Simulation summary

PBEsol on HSE06 geometries predicts that interstitial O in hexagonal La2O3 (space group P-3m1) (charge +1, spin 1/2, about Ci symmetry, nucleus: La with 7 O at 2.37 to 2.75 Å, 4.11 Å from the atom with the most spin, mean of 2 alike) (remark: this charge is never the stable one; the isotropic part lacks core polarization) has an isotropic hyperfine constant a_iso of ¹³⁹La of -0.01 MHz and an axial component T of the ¹³⁹La A-tensor (A∥ = a_iso + 2T) of 0.76 MHz.